DFT results

Formula & Symmetry & Case & Functional & Remark & Result \\
\hline
trigonal Hf$_2$Ru$_3$Sn & P$\bar{3}$m1 & - & DFT-PBEsol & - & frequency of the lowest Γ-point optical mode (negative values denote imaginary frequencies) 139.2 1/cm \\
monoclinic AlGa$_3$N$_3$Sb & Cm & +2.4% biaxial strain in the (001) plane & BEEF-vdW & - & volume 15.5 Å^3/atom \\
NbTi2GeSi5 & C2 & - & DFT-r2SCAN & - & formation enthalpy -0.49 eV/atom \\
Sc2S2O6ClF & Pm & - & DFT-r2SCAN & - & frequency of the lowest Γ-point optical mode (negative values denote imaginary frequencies) 70.47 1/cm; relative permittivity ε$_r$ (electronic contribution, averaged over directions) 3.027; zero-frequency electronic refractive index (directional average) 1.740 \\
tetragonal BaGa$_6$ & P4/mmm & - & DFT-HSE06 & - & theoretical bandgap energy 0.00 eV \\
rhombohedral As$_4$Ga$_5$In$_2$P$_3$ & R3m & - & DFT-r2SCAN & - & cell parameter a 4.033 Å; cell parameter along the c axis 69.29 Å; density 4.955 g/cm^3; average nearest-neighbor distance 2.440 Å \\
tetragonal ordered TiPtGe$_{0.5}$Si$_{0.5}$ & P$\bar{4}$m2 & - & TPSS & - & formation enthalpy -0.84 eV/atom \\
orthorhombic C$_4$NbVW$_2$ & Cmm2 & - & DFT-r2SCAN & - & formation enthalpy -0.19 eV/atom \\
BaCu2InS4 & I222 & - & PET-OMat-S (machine-learned potential) & - & G$_{VRH}$ 16.43 GPa; isotropic Young's modulus in the Voigt–Reuss–Hill (VRH) scheme 44.74 GPa; Voigt-Reuss-Hill Poisson ratio ν$_{VRH}$ 0.361; polycrystalline longitudinal sound velocity 4.046 km/s; transverse acoustic velocity v$_T$ in polycrystalline form 1.886 km/s; Debye temperature (elastic) 223.0 K \\
monoclinic diyttrium dioxide sulfide & C2/c & - & PBE0 & - & theoretical minimum direct band gap 5.092 eV \\
PdAuSn4 & P4/mmm & - & MACE-MPA-0 (machine-learned potential) & - & C$_{44}$ 15.09 GPa; Voigt-Reuss-Hill Poisson ratio ν$_{VRH}$ 0.377; polycrystalline longitudinal sound velocity 3.350 km/s; transverse acoustic velocity v$_T$ in polycrystalline form 1.491 km/s; Debye temperature (elastic) 171.3 K \\
tetragonal AlAuTa & P4/nmm & - & optB86b-vdW & - & formation enthalpy -0.25 eV/atom \\
trigonal HfMoS$_3$Te & P3m1 & - & r2SCAN+rVV10 & without LO-TO splitting & highest optical phonon frequency at Γ 391 1/cm \\
orthorhombic MoNbSi & Ima2 & - & PET-MAD-S 1.6 (machine-learned potential) & - & formation enthalpy -0.50 eV/atom \\
orthorhombic B$_4$LuSc & Pmmm & - & DFT (LDA) & - & electronic density of states near the Fermi level (within about 0.4 eV) 0.294 states/eV per atom; energy of mixing ΔE$_{mix}$ (reference states: ScB$_2$ and LuB$_2$, both in space group P6/mmm) 8.253 meV atom⁻¹ \\
trigonal Cl$_6$CsInSr & P312 & - & DFT-r2SCAN & - & formation enthalpy -2.09 eV/atom \\
HfZrInAl & P4mm & on the lattice of HfTiInAl & TM & - & electronic density of states near the Fermi level (within about 0.2 eV) 0.679 states/eV per atom; Fermi velocity averaged over the Fermi surface 4.105 10⁵ m/s \\
beta-elemental tin & I4$_1$/amd & +1% uniaxial strain along [001], other dimensions held & LDA+SOC & - & electronic density of states near the Fermi level (within about 0.2 eV) 0.464 states/eV per atom; Fermi velocity averaged over the Fermi surface 12.50 10⁵ m/s; energy difference ΔE with respect to the unstrained lattice 0.720 meV atom⁻¹; axial stress under uniaxial loading (tensile positive) 0.956 GPa \\
monoclinic Br$_2$ClSrTl & P2$_1$/m & - & DFT-r2SCAN & - & formation enthalpy -2.03 eV/atom \\
triclinic AlGa$_3$In$_2$N$_6$ & P1 & - & DFT-HSE06 & - & theoretical minimum direct band gap 2.267 eV; hole effective mass m$_h$* harmonically averaged over directions 0.406 mₑ \\
InAl2GaBAs5 & Cm & - & DFT-HSE06 & without LO-TO splitting & highest optical phonon frequency at Γ 604 1/cm \\
tetragonal Ag$_2$InNi & I4/mmm & - & DFT-HSE06 & - & theoretical bandgap energy 0.00 eV \\
CsInBr2 & R-3m & - & DFT-r2SCAN & - & frequency of the lowest Γ-point optical mode (negative values denote imaginary frequencies) 23.83 1/cm; relative permittivity ε$_r$ (electronic contribution, averaged over directions) 3.427; zero-frequency electronic refractive index (directional average) 1.851; birefringence Δn (n$_e$ − n$_o$) -0.088 \\
trigonal BaInP & P3m1 & - & PET-OMAD-S (machine-learned potential) & - & formation enthalpy -0.66 eV/atom \\